Crystal	Symmetry	Case	Functional	Remark	Result
Hf-substituted rutile TiO2 (1 Hf_Ti per 8-f.u. cell)	-	(101) film coherently strained to RuO2, space group P-1, ideal rutile axes	DFT-PBEsol	the same calculation in r2SCAN+rVV10 missed its lab check; for one orientation of the dopants; r2SCAN+rVV10 missed a lab check of how strain shifts anatase's soft mode; undoped rutile TiO2 comes out much too soft	soft-mode frequency along a 41 cm-1; soft-mode frequency along b 41 cm-1; soft-mode frequency along c 41 cm-1; soft-mode share of the ionic permittivity along a 0.55; soft-mode share of the ionic permittivity along b 0.39; soft-mode share of the ionic permittivity along c 0.45
CHCHCCCH2CHC(ads) → CCHCH2CCCHC(ads) + H(ads) on the Ir(111) surface	-	-	r2SCAN+rVV10//rev-vdW-DF2	not checked against measurements	reaction energy (each species adsorbed separately) 0.19 eV
CCCHCHCC adsorbed on Al/Ir-terminated IrAl(110)	-	-	rev-vdW-DF2	-	net Bader charge on the adsorbate -2.12 e; work function change on adsorption (one adsorbate per 1.02 nm²) -0.72 eV; highest harmonic wavenumber of the adsorbate 3084 cm-1
gas-phase dissociative ionization e⁻ + SnMe2(OMe)2 → SnMe2(OMe) + OCH3⁺ (rearranged) + 2 e⁻	-	-	PBE0-D3(BJ)//ωB97X-D3(BJ)	not checked against measurements	thermochemical threshold energy at 0 K 10.61 eV
gas-phase dissociative electron attachment e⁻ + GaH2Me → GaHMe + H⁻	-	-	r2SCAN-D4//ωB97X-D3(BJ)	not checked against measurements	thermochemical threshold energy at 0 K 2.63 eV
(0001) surface of LaF3	-	reaction La* + PMe3(g) → La(PMe3)* at a top La atom (originally bonded to 9 F), 1.33 nm² slab cell	ωB97M-V//r2SCAN+rVV10	not checked against measurements	reaction energy of the ligand's uptake -0.92 eV
gaseous CH2OMe	-	name: methoxymethyl radical	B2GP-PLYP-D3(BJ)//ωB97X-D3(BJ)	not checked against measurements	vertical ionization energy 7.60 eV; adiabatic electron affinity (the anion is rearranged) 1.76 eV; anion vertical detachment energy (the anion is rearranged) 1.80 eV
bare Mo(110) slab	-	reaction MoCl5 → MoCl4* + Cl* at a full inhibitor layer of 1,3-dimethylimidazol-2-ylidene (bound by IMe → C5H7N2* + ½ H2; 2.6 per nm²), less one molecule per cell,, in-plane cell area 1.54 nm²	optB88-vdW//r2SCAN+rVV10	not checked against measurements	transition-state energy (relative to the separated reactants) -5.11 eV; activation barrier (from the adsorbed state) 0.04 eV; reaction energy (from the separated reactants to the adsorbed products) -5.27 eV
diamond-cubic Ge	Fd-3m	Al on Ge's site next to interstitial F, at the measured lattice, charge -2	DFT-r2SCAN	-	Bader charge of Ge (mean over 3 atoms 2.5 Å from the defect's centre) -0.41 e; Bader charge of Ge (mean over 3 atoms 3.1 Å from the defect's centre) 0.10 e; Bader charge of Ge (one atom 3.5 Å from the defect's centre) -0.27 e; Bader charge of Ge (mean over 3 atoms 3.6 Å from the defect's centre) 0.03 e; Bader charge of Ge (mean over 5 atoms 4.3 Å from the defect's centre) -0.01 e
gas-phase reaction HfCp(NMe2)3 + HF → HfCpF(NMe2)2 + HNMe2	-	-	PBE0-D3(BJ)	-	magnitude of the transition state's imaginary frequency 211 cm-1; F-H distance in the transition state (breaking bond) 1.130 Å; Hf-N distance in the transition state (breaking bond) 2.195 Å; N-H distance in the transition state (forming bond) 1.281 Å; Hf-F distance in the transition state (forming bond) 2.992 Å
wurtzite GaN co-doped with Mg (8.33% of cation sites) and Ge (8.33% of cation sites)	-	σ = 0, monodomain, single SQS configuration, Ga40Mg4Ge4N48	r2SCAN+rVV10	not checked against measurements	elastic constant C11 347 GPa; elastic constant C12 131 GPa; elastic constant C13 96 GPa; elastic constant C33 374 GPa; elastic constant C44 92 GPa
dissociation of an isolated BCl3(AsH3) molecule into BCl2(AsH3) and Cl⁻ upon capture of a free electron	-	-	CCSD(T)//ωB97X-D3(BJ)	not checked against measurements	thermochemical threshold energy at 0 K 1.09 eV
amorphous InGaZnO_x (In/Ga/Zn molar ratio 4/1/1)	-	O atom (bonded to 3 In and 1 Zn; 3.18 Å from the defect) at interstitial H (charge -1; as a hydroxyl; nearest metals Zn at 2.5 Å, In at 2.8 Å, In at 2.8 Å, Ga at 3.0 Å and Ga at 3.1 Å)	LAK on r2SCAN geometries	such values missed their lab check; a learned potential made the glass; it may ionize in a larger cell; metals trap two of the electrons, and in HSE06 such forms are almost never as stable as charge +1	quadrupole coupling C_Q of ¹⁷O -1.79 MHz
one hafnium atom on an unsupported, defect-free monolayer of 1T-SnS2	-	-	HSE06+rVV10 on r2SCAN+rVV10 geometries	not checked against measurements; a trap on the path costs more to leave; assumes that the spin changes freely	barrier to pass through the sheet from where it lands 1.07 eV
gaseous phosphoryl chloride (POCl3)	-	Cl atom (bonded to P; one of 3 alike), isolated molecule	PBEsol ΔSCF on r2SCAN+rVV10 geometries	-	core-level Cl 2p3/2 binding energy (from the vacuum level, calibrated to one measured line) 207.17 eV; core-level Cl 2p3/2 binding-energy shift (relative to Cl bonded to H in gaseous HCl) -0.22 eV
amorphous InGaZnO_x (In/Ga/Zn molar ratio 1/1/2)	-	H atom (neighbours In at 1.79 Å (which has 3 O), Zn at 1.91 Å (3 O); nearest O at 2.91 and 2.93 Å) at an O vacancy holding two H (charge 0; as two H on metals; the missing O was bonded to 1 In, 1 Ga and 2 Zn; nearest metals In at 1.9 Å, Zn at 2.4 Å, Zn at 2.4 Å, Ga at 2.7 Å and Zn at 3.4 Å)	DFT-r2SCAN	such values missed their lab check, which had only other elements; a learned potential made the glass; includes a lasting rearrangement of the glass	quadrupole coupling C_Q of ²H 0.051 MHz; field-gradient asymmetry η 0.40
pair of neutral Xe and La atoms in vacuum	-	in the lowest electronic state located	scalar-relativistic r2SCAN	-	energy of the next electron configuration found above the lowest (2.8 Å apart) 0.03 eV; energy of the next electron configuration found above the lowest (3.25 Å apart) 0.02 eV; energy of the next electron configuration found above the lowest (3.5 Å apart) 0.03 eV; energy of the next electron configuration found above the lowest (3.75 Å apart) 0.03 eV
aluminium (Al)	Fm-3m, No. 225	under uniaxial tension along [110], all other stress components relaxed	DFT-r2SCAN	-	shortest Al-Al distance (among the unstrained crystal's neighbours, at the highest stress) 2.77 Å; longest Al-Al distance (among the unstrained crystal's neighbours, at the highest stress) 3.17 Å
TiPdSi	Pnma	r2SCAN structure, axes b < a < c	DFT-PBEsol	-	product ρλ of resistivity and mean free path (constant mean free path, along a) 103 ×10⁻¹⁶ Ω m²; product ρλ of resistivity and mean free path (constant mean free path, along b) 86.6 ×10⁻¹⁶ Ω m²; product ρλ of resistivity and mean free path (constant mean free path, along c) 102 ×10⁻¹⁶ Ω m²; product ρλ of resistivity and mean free path (constant mean free path, from the conductivity's mean over directions) 96.6 ×10⁻¹⁶ Ω m²
the gas-phase ion-pair formation e⁻ + ZnMe(nPr) → Zn(nPr)⁺ + CH3⁻ + e⁻	-	-	CCSD(T)//ωB97X-D3(BJ)	not checked against measurements	thermochemical threshold energy at 0 K 9.93 eV
adsorbed W2 cluster on the basal plane of monolayer 1T-PtSe2	-	most favorable adsorption geometry found, cluster unreacted with the surface	r2SCAN+rVV10	this method missed its lab check; rests on an intact structure that is metastable against reacting with the surface; the flat form isn't level	energy per atom relative to the bulk metal 4.95 eV; binding energy per atom against free atoms (positive if bound) 3.40 eV
elemental ruthenium (Ru)	P6_3/mmc, No. 194	interstitial H atom, most favorable position, H 6-fold coordinated by Ru	DFT-r2SCAN	-	shortest H-Ru distance 1.93 Å; distance of H from the nearest ideal Ru site 1.89 Å
gas-phase dissociative electron attachment e⁻ + ZrF(NMe2) → Zr(NMe2) + F⁻	-	-	r2SCAN-D4//ωB97X-D3(BJ)	not checked against measurements; a ground state's spin is unsure	thermochemical threshold energy at 0 K 3.64 eV
a-Si3N4 with 4.3 NH2/nm² and 4.3 NH/nm²	-	(cyclopentadienyl)tris(dimethylamido)hafnium adsorbed on a full inhibitor layer of methanesulfonic acid (bound by MeSO3H + NH2* → CH3SO3* + NH3; 3.4 per nm²), in-plane cell area 1.16 nm²	HSE06-D3(BJ)//r2SCAN+rVV10	not checked against measurements; one patch of a glass that a learned potential made; the slab has a lower form	molecular adsorption energy (negative if bound) -0.87 eV